DFT (r2SCAN) run on Ba3Se2Po (P-3m1), neutral Ba vacancy (next to 6 Se), 24-atom cell, from the pure elements finished: formation energy = 6.68 eV
SOGGA run on (11-20)-oriented Ti4C2PSe surface (P-6m2), film thickness 4.8 Å finished: workfunction = 4.20 eV
hybrid DFT (HSE06) run on (110)-oriented NiB surface (I4_1/amd), film thickness 4.1 Å finished: workfunction = 5.43 eV
HSEsol run on W2RhCo (I4/mmm), Cu substituting for Co, 1 in 8 finished: density of electronic states g(E) within roughly 0.4 eV on either side of the Fermi level = 0.376 states/eV per atom
PET-OMat-S (machine-learned potential) run on Co4InO8 (F-43m) finished: shear modulus (VRH average) = 47.89 GPa, aggregate Young's modulus Y (VRH) = 129.6 GPa, elastic constant C11 = 182.2 GPa, elastic constant C12 = 128.6 GPa, elastic constant C44 = 70.67 GPa, Poisson's ratio νH in the Hill approximation = 0.353
DFT (r2SCAN) run on LiSrP (P63/mmc), (11-20) surface, 6.5 Å film finished: IP = 3.54 eV
DFT (r2SCAN) run on Au2Al (Pnma) finished: density of electronic states g(E) within roughly 0.4 eV on either side of the Fermi level = 0.211 states/eV per atom
DFT (r2SCAN) run on Al2O3 (Pbcn), Zn substituting for Al, 1 in 16 finished: a-axis lattice constant = 7.064 Å, unit-cell edge length b = 4.813 Å, lattice constant c = 4.949 Å, average of the 6 shortest interatomic distances from the doping site = 2.042 Å, ΔV/V (per-atom volumes) = 1.186 %
r2SCAN+SOC run on Hf3PTe3 (P21/m) (remark: doubtful: it includes the strain energy of another functional's geometry) finished: ΔEf = -1.06 eV per atom
SCAN+rVV10 run on OsAlO4 (P2_1/c) finished: calculated band-gap energy = 0.00 eV
r2SCAN+D3(BJ)-ATM run on MgAl2GeN4 (Pm), Ge_i^{×} center, 32 atoms per supercell finished: calculated largest spacing between adjacent energy levels near the Fermi level = 1.567 eV, calculated E_LUMO − E_HOMO = 1.567 eV
DFT (r2SCAN) run on LiMgLa2Au4Zn4 (C2/m) finished: ΔEf = -0.61 eV per atom